First-principles data

Calculations on CaO₆Ra₂W (space group Fm3̄m) with PBEsol yield a bulk elastic modulus of 121 GPa.